DFT results

Al₄Hf₂La in I4/mmm was studied in TPSS, where its formation energy equals -0.35 eV per atom.
Within RPA@r²SCAN, carbon tetrachloride (CCl₄) in I4̄2m is found to have a formation energy of -0.24 eV per atom.
Within hybrid DFT (HSE06), SrMgSn3 in I-4m2 is found to have a formation energy of -0.31 eV per atom.
Within DFT (r2SCAN), TiCu₃ in Fm3̄m is found to have a formation energy of -0.07 eV per atom.